GGA-PBE run on CaRh2Sn intermetallic (space group Fm-3m, No. 225) finished: ΔH_f = -0.53 eV atom⁻¹
r²SCAN run on Ba3Te2O9 (space group P6_3/mmc, No. 194) finished: ΔH_f = -2.16 eV atom⁻¹
r²SCAN run on potassium silver vanadium oxide KAg2VO4 (space group I-42m, No. 121) finished: ΔH_f = -1.64 eV atom⁻¹
r²SCAN run on hafnium tantalum carbide Hf3TaC4 (space group R-3m, No. 166) finished: ΔH_f = -1.01 eV atom⁻¹